DFT results

Task: estimate the r2SCAN result for ZnCd2Mg2Se5 (space group P1) (keeping the Mg2Cd2ZnS5 lattice) (remark: doubtful).
Answer: hole effective mass (harmonic mean over directions) 0.432 mₑ

Task: estimate the rVV10 result for chrysene (C18H12) (under 0.5 GPa pressure).
Answer: hole effective mass (harmonic mean over directions) 1.741 mₑ

Q: What does r²SCAN+D3(BJ) give for Al2Se5 (space group C2/m) (at 3 GPa)?
A: The hole effective mass (harmonic mean over directions) is 0.777 mₑ.

Q: What does PBEsol give for Ca5B3O9F (space group Cm) (+6.75% shear, axes [100] and [010]) (remark: doubtful)?
A: The hole effective mass (harmonic mean over directions) is 5.423 mₑ.

Q: What does r2SCAN give for AlScMgTe4 (space group I-4)?
A: The hole effective mass (harmonic mean over directions) is 0.995 mₑ, the G_Hill is 11.22 GPa, the VRH-averaged elastic modulus E is 29.29 GPa, the elastic stiffness c11 is 35.83 GPa and the elastic stiffness c12 is 23.29 GPa.

Task: estimate the GLLB-SC result for MgCdS2 (space group P3m1) (+1% biaxial strain in the (10-10) plane).
Answer: hole effective mass (harmonic mean over directions) 0.673 mₑ

Q: What does WC give for K3SeF (space group Pm-3m)?
A: The hole effective mass (harmonic mean over directions) is 0.816 mₑ.

Task: estimate the LDA+U result for Hf2Al2BaO8 (space group P-3) (keeping the BaAl2Ti2O8 lattice).
Answer: hole effective mass (harmonic mean over directions) 4.022 mₑ

Task: estimate the r2SCAN result for Al3In2Sc2N7 (space group Cm) (remark: doubtful).
Answer: hole effective mass (harmonic mean over directions) 1.102 mₑ

Q: What does r2SCAN give for H4MnAs3NS6 (space group R3) (+1.5% (0001) biaxial strain) (remark: doubtful)?
A: The hole effective mass (harmonic mean over directions) is 2.115 mₑ.

Task: estimate the WC result for SnB2O3F2 (space group P31m).
Answer: hole effective mass (harmonic mean over directions) 1.497 mₑ

Q: What does PBEsol give for Pb2La2ZnW2O12 (space group R-3)?
A: The hole effective mass (harmonic mean over directions) is 1.269 mₑ.